Computed values

TlTaW2Se6 in P-62m was studied in G0W0 with spin-orbit coupling, where its calculated band gap equals 0.95 eV.
Within r2SCAN, marcasite-type FeP2 in Pnnm is found to have a bulk modulus of 188 GPa.
Within HSE06+D3, thallium(I) sulfide (Tl2S) in #164 is found to have an energy of formation of -0.33 eV/atom. Measurements on Tl2S (anti-CdI2 type) find a formation enthalpy of -97 kJ/mol.
LaMgBiO in #129 was studied in HSE06, where its calculated band gap equals 1.06 eV.